Crystal & Space group & Theory & Remark & Formation energy [eV atom⁻¹] \\
\hline
In5N2As2Sb & R3m & PET-MAD-S 1.6 (machine-learned potential) & - & 0.03 \\
Cu3 Ti4 W1 & #123 & MACE-MPA-0 (machine-learned potential) & - & -0.06 \\
Bi2 Cs2 Pt1 & #63 & DFT-HSE06 & doubtful: it includes the strain energy of another functional's geometry & -0.48 \\
Ga2 Mn2 Yb1 & #139 & DFT-PBEsol & not the ground state & -0.17 \\
Au1 Cs5 O2 Se1 & #123 & SCAN+rVV10 & - & -1.24 \\
Al1 Ni4 Zn1 Zr2 & #164 & r²SCAN-L & - & -0.53 \\
Mg8SeTe7 & Pmm2 & DFT-PBEsol & - & -0.86 \\
SrCuS2 & Cmcm & DFT-PBEsol & - & -1.16 \\
Cd3 Hg3 Se5 Te1 & #12 & DFT-PBEsol & - & -0.25 \\
lithium hexachloroniobate & #148 & SevenNet-l3i5 (machine-learned potential) & - & -1.39 \\
Ba1 Ga2 Ir1 Pt1 & #119 & DFT-r2SCAN & - & -0.73 \\
Bi1 Ca1 Li1 & #194 & DFT-PBEsol & - & -0.82 \\
ZrTa2Ti3Sn3 & Amm2 & PET-MAD-S 1.6 (machine-learned potential) & - & -0.20 \\
Mg1 Pb1 Sn1 Te4 Zn1 & #10 & MACE-MPA-0 (machine-learned potential) & - & -0.42 \\
Ni1 V1 & #123 & DFT-r2SCAN & - & -0.18 \\
Cu1 Nb1 Ru1 & #107 & RPA@r²SCAN & - & -0.11 \\
As1 Li2 P1 S2 Se2 & #6 & DFT-r2SCAN & doubtful: it includes the strain energy of another functional's geometry & -0.67 \\
Co1 Ge2 Ir1 Ti2 & #26 & DFT-HSE06 & - & -0.65 \\
Ag1 Au3 In3 Sb2 & #20 & DFT-HSE06 & doubtful: it includes the strain energy of another functional's geometry & -0.12 \\
Mg1 Se1 Sn1 Te1 & #186 & rev-vdW-DF2 & - & -0.65 \\
Bi2 P2 Ti3 Zr1 & #156 & PET-OMat-S (machine-learned potential) & - & -0.79 \\
Cu13 Pd2 & #2 & r²SCAN+SOC & doubtful: it includes the strain energy of another functional's geometry & -0.04 \\
NbMo3 & Immm & MACE-MPA-0 (machine-learned potential) & - & -0.08 \\
Au1 Ga1 Sr2 & #38 & DFT-PBEsol & - & -0.55 \\
Na1 Ru1 S2 & #164 & WC & doubtful: it includes the strain energy of another functional's geometry & -0.65 \\
Cd2 Ti5 Zn1 & #139 & PET-OMAD-S (machine-learned potential) & - & -0.09 \\
Mn4 Pb1 Se2 Te3 & #119 & PET-OMat-S (machine-learned potential) & - & -0.21 \\
Rh3 Ti1 & #194 & DFT-PBEsol & - & -0.62 \\
Ag2 Al1 Te4 Zn1 & #40 & DFT-HSE06 & doubtful: it includes the strain energy of another functional's geometry & -0.35 \\
Cr5 Si1 & #164 & MACE-MPA-0 (machine-learned potential) & - & -0.11 \\
MgMn2NbO6 & P1 & r²SCAN+rVV10 & - & -2.59 \\
Ag1 Au1 In8 & #21 & rVV10 & doubtful: it includes the strain energy of another functional's geometry & -0.03 \\